{"compound": "CH3C(CH2)(CH3)N(ads) → CH3C(CH3)N(ads) + CH2(ads) on Mo(110)", "method": "harmonic transition-state theory on optB88-vdW//rev-vdW-DF2", "remark": "the same calculation in rev-vdW-DF2 missed its lab check on barriers", "log10 kf(200 °C) in s⁻¹": 8.0, "log10 kf(300 °C) in s⁻¹": 9.0, "log10 kf(400 °C) in s⁻¹": 9.7, "base-10 logarithm of the per-site reverse rate constant in s⁻¹ at 300 °C and unit coverages": 4.8}
{"compound": "elementary step CH3C(O)O* + * → CH3CO* + O* on Ir(211)", "method": "harmonic transition-state theory on RPBE//rev-vdW-DF2", "log10 kf(200 °C) in s⁻¹": -4.4, "log10 kf(300 °C) in s⁻¹": -1.6, "log10 kf(400 °C) in s⁻¹": 0.4, "base-10 logarithm of the per-site reverse rate constant in s⁻¹ at 300 °C and unit coverages": -1.6}
{"compound": "H-elimination step cyclo[C(CCHO)CCHCHCH]* → cyclo[C(CCO)CCHCHCH]* + H* on an Rh(211) slab", "method": "harmonic transition-state theory on rev-vdW-DF2", "remark": "this method missed its lab check on barriers", "log10 kf(200 °C) in s⁻¹": 7.4, "log10 kf(300 °C) in s⁻¹": 8.5, "log10 kf(400 °C) in s⁻¹": 9.3, "base-10 logarithm of the per-site reverse rate constant in s⁻¹ at 300 °C and unit coverages": 6.0}
{"compound": "surface reaction cyclo[C(CH(CH3)2)CH2CH2CH(CH3)CHCH](a) → cyclo[C(CH(CH3)2)CH2CH2C(CH3)CHCH](a) + H(a) on the Ru(0001) facet", "method": "harmonic transition-state theory on r²SCAN+rVV10//rev-vdW-DF2", "remark": "the same calculation in rev-vdW-DF2 missed its lab check on barriers", "log10 kf(200 °C) in s⁻¹": 7.6, "log10 kf(300 °C) in s⁻¹": 8.7, "log10 kf(400 °C) in s⁻¹": 9.4, "base-10 logarithm of the per-site reverse rate constant in s⁻¹ at 300 °C and unit coverages": 5.6}
{"compound": "SiCl2N(CH3)2* dissociation to N(CH3)2* and SiCl2* on the silicon-terminated hexagonal MoSi2(10-11) surface", "method": "harmonic transition-state theory on rev-vdW-DF2", "remark": "this method missed its lab check on barriers; no saddle was found on the path", "log10 kf(200 °C) in s⁻¹": 9.2, "log10 kf(300 °C) in s⁻¹": 10.2, "log10 kf(400 °C) in s⁻¹": 10.8, "base-10 logarithm of the per-site reverse rate constant in s⁻¹ at 300 °C and unit coverages": 7.6}